compound	system	method	remark	result
Hf-O bond breaking by H2O2(aq), without O-O scission, in HfO2 modeled as a Hf(OH)2F-OHf(OH)3 cluster	3 further explicit waters, etchant at 1 mol/L, a path on which the metal first binds the new group	ωB97M-V/SMD//B3LYP-D4	this method missed its lab check; includes the metal's uptake of water; the metal may hold too few waters; forms with a further bridge, which can be much lower, were left out	electronic energy of the fourth transition state relative to the separated reactants (Hf-O forms and H transfer) -130.4 kJ/mol; electronic energy of the fourth intermediate relative to the separated reactants (with the bond whole and a new group other than water on the metal) -134.7 kJ/mol; electronic energy of the fifth transition state (Hf–O bond breaking) relative to the isolated reactants -124.5 kJ/mol; electronic energy of the product complex relative to the isolated reactants -135.1 kJ/mol
the aqueous cleavage of the Si-Ge bond of SiH2F-GeH3 (a cluster model of SiGe) by F⁻	3 further explicit waters, etchant at 1 mol/L, associative path	ωB97M-V/SMD//B3LYP-D4	this method missed its lab check	electronic energy of TS4 (H transfer) relative to the separated reactants -26.0 kJ/mol; electronic energy of the product complex relative to the isolated reactants -152.8 kJ/mol
the aqueous cleavage of the Si-O bond of Si(NH2)2(OH)-OSiH3 (a cluster model of silicon oxynitride) by water (helped by H3PO4)	3 further explicit waters, etchant at 1 mol/L, associative path	ωB97M-V/SMD//B3LYP-D4	this method missed its lab check	electronic energy of TS4 (H transfer) relative to the separated reactants -136.8 kJ/mol; ΔE(INT4, adduct) vs. separated reactants -137.4 kJ/mol; electronic energy of the fifth transition state (Si–O bond breaking) relative to the isolated reactants -108.3 kJ/mol; ΔE_elec of the adduct Int5 relative to infinitely separated reactants -144.9 kJ/mol; electronic energy of the sixth transition state relative to the separated reactants (Si-O forms) -96.4 kJ/mol; electronic energy of the sixth intermediate relative to the separated reactants (adduct) -123.6 kJ/mol
aqueous oxidation of the Si-H bond of Si(NH2)3-H (a cluster model of hydrogen-rich nitride or polysilazane) by H2O2	3 further explicit waters, etchant at 1 mol/L, multistep oxidation	ωB97M-V/SMD//B3LYP-D4	this method missed its lab check	electronic energy of the fourth transition state relative to the separated reactants (2 H transfers) -25.9 kJ/mol; ΔE(INT4, adduct) vs. separated reactants -97.8 kJ/mol; electronic energy of the product complex relative to the isolated reactants -532.9 kJ/mol